HSE06 predicts that W_Hf-O_i in monoclinic hafnia [P2_1/c] (charge +1, spin 1/2, about C1 symmetry, nucleus: O with 3 Hf at 2.05 to 2.11 Å, 4.35 Å from the atom with the most spin) (remark: this charge is never the stable one) has a ¹⁷O A_iso of -5.21 MHz, an A_dip(¹⁷O) (A∥ = A_iso + 2A_dip) of -2.91 MHz, a local spin population from Voronoi analysis of 0.016 electrons, a s-orbital spin population in the atom's PAW sphere of 0.001 electrons and a p contribution to the site's PAW-sphere spin magnetisation of 0.014 electrons.

r2SCAN predicts that an N vacancy plus F close to the interface between Si3N4 and a polar face of Al0.25Ga0.75N (1.2 Å inside a-Si3N4, from interface 1, the metal face (0001) of Al0.25Ga0.75N against Si3N4) (remark: one site in one model; not checked against measurements) has a ΔE_rxn for passivation at E_F = (E_C + E_V)/2 of Al0.25Ga0.75N (molecular F2 reservoir, negative = exothermic) of -4.56 eV and a passivation energy using HF, liberating 1/2 H2, negative when exothermic, with E_F at gap centre of Al0.25Ga0.75N of -1.74 eV.

r2SCAN+rVV10 gives the reaction La* + en(g) → La(en)* (en = ethylenediamine) at a top La atom (originally bonded to 8 Cl) on (10-10) facet of LaCl3 (1.96 nm² slab cell) (remark: not checked against measurements) a reaction energy for uptake of the ligand of -1.93 eV.

HSE06 gives an O vacancy near the interface of SiO2 on Si3N4 (model 2) (2.2 Å into the amorphous SiO2 from interface 1, at a site bonded to 2 Si) (remark: one site in one model; this method missed its lab check) a +2/0 trap level above the valence band edge of amorphous Si3N4 of 0.16 eV, an energy from the +2/0 transition level up to the amorphous Si3N4 CBM of 4.28 eV, a +2/0 trap level above the valence band edge of amorphous SiO2 of 2.88 eV, an energy from the +2/0 transition level up to the amorphous SiO2 CBM of 4.59 eV, a 0/-1 trap level above the valence band edge of amorphous Si3N4 of 4.13 eV and an energy from the 0/-1 transition level up to the amorphous Si3N4 CBM of 0.31 eV.

optB88-vdW on rev-vdW-DF2 geometries gives an ordered monolayer of the amine C6H7N (R-NH2 → RNH2*, R = phenyl) on clean tetragonal W2N(001) with the β-Mo2N structure (coverage 3.64 molecules nm⁻², 2 per surface cell) (remark: this kind of calculation missed its lab check; such changes were mostly too negative; noisy by about 0.05 eV; a ring has leant over, and binds through its carbons) a ΔΦ of -1.95 eV.

rev-vdW-DF2 gives the band of the Ge-H stretch of GeH bonded to three Si (one mode per cell) at the reacting site before the step Si-H* + Hf(NEtMe)4 → Si-Hf(NEtMe)3* + HNEtMe on Si0.5Ge0.5(100)-(2×1), with one H on each dimer atom (1.2 nm² cell) (remark: one random arrangement of the alloy) an average interatomic distance in the bonds that stretch of 1.554 Å.

transition-state theory on rev-vdW-DF2//r2SCAN+rVV10 predicts that the reaction CH3Cl(g) → CH3* + Cl* (dissociative adsorption) at two neighbouring atoms of a step's edge (bare C and bare C) on H-covered 4H-SiC(0001) with bilayer steps, apart from the reacting sites (in-plane supercell area 2.62 nm²) (remark: r2SCAN+rVV10 missed its lab check on barriers; a higher saddle may lie on the way; a spin crossing wasn't calculated) has a log₁₀ of the rate of crossing the barrier from the gas, per free site, in s⁻¹, at p = 1 Torr and T = 1100 °C of 0.0, a log₁₀ of the rate of crossing the barrier from the gas, per free site, in s⁻¹, at p = 1 Torr and T = 1350 °C of 0.5 and a log₁₀ of the rate of crossing the barrier from the gas, per free site, in s⁻¹, at p = 1 Torr and T = 1600 °C of 1.0.

r2SCAN predicts that Cl bound to the Zr vacancy in zirconium diboride [P6/mmm] (4 B and 2 Zr around the chlorine atom) (remark: not checked against measurements) has a ZPE-uncorrected E_bind(Cl_i–vacancy) with attraction taken as positive of 7.18 eV and a ZPE-corrected binding energy of interstitial chlorine to the vacancy (positive for attraction) of 7.23 eV.

PBEsol on HSE06 geometries gives Li_Ga-Mn_Ga in wurtzite gallium(III) nitride [P6_3mc] (charge +1, spin 1/2, about Cs symmetry, nucleus: Ga with 4 N at 1.92 to 2.03 Å, 3.2 Å from the atom with the most spin, mean of 2 alike) (remark: the ground state is unsure; may not be the lowest state of this charge; may be spin-contaminated) a ⁶⁹Ga nuclear quadrupole coupling eQV_zz/h of 23.2 MHz and a local spin population from Voronoi analysis of 0.010 electrons.

HSE06+D3(BJ) predicts that interstitial O near the interface of amorphous Al2O3 on monolayer MoS2 (2.1 Å into the amorphous Al2O3 from interface 1, bonded to 1 Al + 1 O at charge +2, bonded to 2 Al + 1 H at charge -2) (remark: one site in one model; a metastable level; includes a wider rearrangement of the stack; not converged with the cell's size; an unsure charge correction; its depth differs with its charge; this method missed its lab check; includes rebonding) has a ΔQ (+2/+1) of 13.8 amu^½ Å.

HSE06 predicts that a regular As-As bond near the interface of Al2O3 on As-terminated GaAs(001) (1.0 Å into the GaAs from interface 1, the upper As-terminated (001) face of GaAs against Al2O3, at a site bonded to 1 As + 2 Ga) (remark: one site in one model; one charge is only metastable; this method missed its lab check; includes rebonding) has a vertical transition level relative to the valence band maximum of GaAs, q = -1 → 0 of 0.71 eV, a Franck-Condon shift in the final state of the -1 → 0 charge transition of 0.81 eV and a ΔQ (0/-1) of 13.6 amu^½ Å.

harmonic transition-state theory on optB88-vdW//rev-vdW-DF2 gives the breakup of surface-bound HCOOH into adsorbed HCO and OH fragments on the (110) face of molybdenum already carrying 1.7 (CH3)3CN per square nanometer (slab cell with a surface area of 1.75 nm²) (remark: the same calculation in rev-vdW-DF2 missed its lab check on clean surfaces' barriers) a lg(k_fwd/s⁻¹) at 200 °C of 10.9, a lg(k_fwd/s⁻¹) at 300 °C of 11.4, a lg(k_fwd/s⁻¹) at 400 °C of 11.7 and a log10 of the reverse rate constant in s⁻¹ at 300 °C, per site at unit coverages of -2.7.

RPBE//r2SCAN+rVV10 gives the reaction SiH2(NHtBu)2 → SiH2(NHtBu)* + NHtBu* (dissociative adsorption) on uncovered TiN(100) surface (in-plane supercell area 1.16 nm²) (remark: not checked against measurements; its electronic state is in doubt) an adsorption energy before reaction (negative if bound) of 0.13 eV, an energy of reaction, from isolated reactants to product of 1.16 eV and a reaction energy at the most stable site found, from separated reactants to product of 1.08 eV.

r2SCAN+rVV10 gives a surface Ir atom (bonded to H and 9 Ir; level with the adsorbate-free surface's top heavy atom; one of 3 alike) beside the adsorbed product of the step OMe* → H2C=O* + H* (earlier: OMe is adsorbed alone) on clean (111) surface of iridium (adsorbed at a surface density of 0.98 × 10¹⁴ per cm²) (remark: the product may have lower forms) an iridium–hydrogen bond length of 1.91 Å, a shortest Ir-Ir bond distance of 2.68 Å and a d_max(Ir–Ir) of 2.77 Å.

LAK on r2SCAN geometries predicts that a Ga atom (bonded to 4 O; 3.92 Å from the defect) at an O vacancy holding two H (charge +2; as one H on metal and a hydroxyl; the missing O was bonded to 2 In and 2 Zn; nearest metals In at 2.1 Å, In at 2.1 Å, Zn at 2.2 Å, Zn at 2.5 Å and Ga at 3.4 Å) in amorphous InGaZnO4 (cooled at 3 K/ps) (remark: such values missed their lab check; a learned potential made the glass) has a ⁷¹Ga C_Q of -14.5 MHz.

HSE06 predicts that Hf on La's site next to Sr on La's site in hexagonal La2O3 [P-3m1] (in its lowest form at each charge) (remark: unreliable, as a carrier is only weakly bound; depends on the cell's size; not checked against measurements) has a ΔE_f (q = -2, E_F = E_VBM) at a hydrostatic volume change ΔV/V_0 = -1.5% of 70 meV, a ΔE_f (q = -2, E_F = E_VBM) at a hydrostatic volume change ΔV/V_0 = +1.5% of -101 meV, a strain-induced shift in formation energy under -2% in-plane biaxial strain on (001), q = -2, E_F = E_VBM of -103 meV, a strain-induced shift in formation energy under +2% in-plane biaxial strain on (001), q = -2, E_F = E_VBM of -294 meV, a formation enthalpy change of the defect in charge state -2 with uniaxial loading along [100] to -1% strain, preferred orientation, Fermi energy at the valence-band edge of -77 meV and a formation enthalpy change of the defect in charge state -2 with uniaxial loading along [100] to +1% strain, preferred orientation, Fermi energy at the valence-band edge of -47 meV.